Computed values

α-cristobalite SiO2(101) with 4.9 single silanols per nm², surface O atom (bonded to Si, and to Si of the adsorbate; 0.3 Å below the adsorbate-free surface's top heavy atom) beside the adsorbed product of the step O-Si(nPr)Cl2* + H → O-SiCl2* + C3H8 (earlier: Si(nPr)Cl3 binds at O-H and loses Cl as HCl), coverage 0.61 per nm² | r2SCAN ΔSCF on r2SCAN+rVV10 geometries (remark: its lab check passed, but had no case like this; the product may have lower forms) | EB(O 1s) (adsorbate-free surface E_vac = 0, calibrated to one experimental line) 538.27 eV | ΔEB(O 1s) relative to the substrate line 0.30 eV | ΔBE_initial(O 1s) vs. substrate peak 0.53 eV | screening component of the substrate-referenced oxygen 1s binding-energy shift -0.23 eV